Computed values

WYRaRbO6 (F-43m, No. 216) (temperature: 900, bands: hse06, carriers: electrons, doping: 19) was studied in perturbation theory (r2SCAN), where its electronic dielectric constant supplied to AMSET equals 4.4.
LiMoO2 (P-1) was studied in perturbation theory (r2SCAN), where its electronic dielectric constant supplied to AMSET equals 9.6.
Within perturbation theory (r2SCAN), Sn10Au3Ag3P12 (R3m, No. 160) (temperature: 600, bands: hse06, carriers: holes, doping: 19) is found to have an electronic dielectric constant supplied to AMSET of 18.4.
Ag2InAlO4 (P-3m1) was studied in perturbation theory (r2SCAN), where its electronic dielectric constant supplied to AMSET equals 5.2.
Within perturbation theory (r2SCAN), ZrAt2 (P63/mmc, No. 194) (temperature: 600, bands: hse06, carriers: electrons, doping: 19) is found to have an electronic dielectric constant supplied to AMSET of 12.5.
AgCdInS3 (Cm) was studied in perturbation theory (r2SCAN), where its electronic dielectric constant supplied to AMSET equals 6.4.
Within perturbation theory (r2SCAN), TiCu3NaSe4 (Cm, No. 8) is found to have an electronic dielectric constant supplied to AMSET of 7.5.
Within perturbation theory (r2SCAN), Hf2KSbS6 (C2/m, No. 12) (temperature: 600, bands: hse06, carriers: electrons, doping: 21) is found to have an electronic dielectric constant supplied to AMSET of 6.1.